DFT results

Within r²SCAN, TiV₄O₅ (space group P-1) is found to have a volume of 9.8 Å³ per atom.
Within r2SCANh, LiAs₅O₁₂ (space group P2₁/m) is found to have a volume of 10.8 Å³ per atom.